At the DFT (PBEsol) level, the (211) face of BHfOs3 (space group Pm-3m, cubic) shows a γ_surf of 3.32 J/m².